UGeSe in I4/mmm, no. 139, +1.5% strain applied along the [001] axis by PBEsol+SOC (remark: doubtful) → computed band gap 0.00 eV